Calculated properties

Crystal  Space group  System  Theory  Remark  Result
half-Heusler NbRuSb  -  -2.4% (001) biaxial strain  PBEsol  -  energy relative to the unstrained structure 20.69 meV/atom; avg. in-plane stress (+ = tension) -7.168 GPa
MgMoN$_{2}$  P6$_{3}$/mmc  +4.5% shear deformation between [0001] and [11-20]  r2SCAN  -  energy relative to the unstrained structure 11.03 meV/atom; shear stress 8.122 GPa
WO3  P-421m  -2.25% biaxial strain in the (100) plane, other dimensions held  TM  doubtful: the cells may differ in a second way, such as a distortion that only some of them made, so their differences needn't come from the stated change  energy relative to the unstrained structure 8.971 meV/atom
InGaSeTe  P3m1  -1.5% (0001) biaxial strain, out-of-plane dimension fixed  LDA  -  energy relative to the unstrained structure 4.140 meV/atom; avg. in-plane stress (+ = tension) -1.448 GPa
P$_{2}$Se  P2$_{1}$/m  -1.5% (001) biaxial strain  r2SCAN+D3(BJ)  -  energy relative to the unstrained structure 4.256 meV/atom; avg. in-plane stress (+ = tension) -2.244 GPa
Bi$_{2}$O$_{2}$Se  I4/mmm  -3% (110) biaxial strain  PBEsol+D3  -  energy relative to the unstrained structure 19.76 meV/atom; avg. in-plane stress (+ = tension) -6.147 GPa
GaAl$_{4}$N$_{5}$  Immm  +3% strain along [010], no Poisson relaxation  r2SCAN  -  energy relative to the unstrained structure 9.240 meV/atom; tension-positive uniaxial stress 11.30 GPa
zinc-blende SiGe  -  +3.6% shear deformation between [001] and [110]  r2SCAN  -  energy relative to the unstrained structure 6.683 meV/atom; shear stress 2.782 GPa
Al$_{2}$Se$_{3}$  Cc  +1% (001) biaxial strain  PBEsol  -  energy relative to the unstrained structure 0.948 meV/atom; avg. in-plane stress (+ = tension) 0.600 GPa
HfMoSi$_{2}$C$_{4}$  P3m1  -1% (0001) biaxial strain  SevenNet-l3i5 (machine-learned potential)  -  energy relative to the unstrained structure 3.057 meV/atom; avg. in-plane stress (+ = tension) -3.844 GPa
Al$_{2}$Se$_{5}$  C2/m  -3% uniaxial deformation along [010]  SevenNet-0+D3(BJ) (machine-learned potential)  -  energy relative to the unstrained structure 5.092 meV/atom; tension-positive uniaxial stress -2.184 GPa
BaCdOPo  P63mc  +2.25% biaxial strain in the (10-10) plane, other dimensions held  vdW-DF2  -  energy relative to the unstrained structure 7.569 meV/atom; avg. in-plane stress (+ = tension) 1.575 GPa